Calculated properties

With HSE06 (partly with r2SCAN force constants) + T-matrix and Boltzmann transport, we obtain for La on C's site in 4H-SiC (P63mc) (4H polytype, hexagonal (h) C site, charge +2, 1 unpaired electron, La relaxed off the site, no free-carrier scattering, 1e20 defects/cm³, averaged over directions) (remark: the same calculation in r2SCAN missed its lab check on dopants that give free carriers; the defect's scattering is probably a little low; leaves out scattering by the defect's spin or reorientation; from a small supercell, whose images affect the defect strongly) a κ_lat at 300 K with the defect modeled as a pure force-constant perturbation of 201 W m⁻¹ K⁻¹.
With HSE06 (partly with r2SCAN force constants) + T-matrix and Boltzmann transport, we obtain for O-site As (AsO) in corundum-type Ga2O3 (charge +5, As relaxed off the site, like an interstitial beside a vacancy, no free-carrier scattering, averaged over directions) (remark: the same calculation in r2SCAN missed its lab check on dopants that give free carriers; the defect's scattering is probably a little low; rough, as a distortion around the defect is nearly unstable) a lattice thermal conductivity at 300 K for a defect concentration of 1 × 10¹⁷ cm⁻³ of 14.7 W m⁻¹ K⁻¹, a κ_L at 300 K with 1 × 10¹⁸ defects/cm³ of 14.5 W m⁻¹ K⁻¹, a 300 K lattice thermal conductivity at a defect density of 1E19 cm-3 of 13.0 W m⁻¹ K⁻¹ and a κ_latt(300 K) at a defect concentration of 1×10²⁰ cm⁻³ of 7.91 W m⁻¹ K⁻¹.
With PBEsol (partly with r2SCAN force constants) + T-matrix and Boltzmann transport, we obtain for a Mg interstitial defect (Mg_i) in cubic diamond (C) (charge -2, no free-carrier scattering) (remark: the same calculation in r2SCAN missed its lab check on dopants that give free carriers; from a small supercell, whose images affect the defect strongly) a lattice thermal conductivity at 300 K for a defect concentration of 1 × 10¹⁷ cm⁻³ of 2290 W m⁻¹ K⁻¹, a κ_L at 300 K with 1 × 10¹⁸ defects/cm³ of 2070 W m⁻¹ K⁻¹, a 300 K lattice thermal conductivity at a defect density of 1E19 cm-3 of 1250 W m⁻¹ K⁻¹ and a κ_latt(300 K) at a defect concentration of 1×10²⁰ cm⁻³ of 455 W m⁻¹ K⁻¹.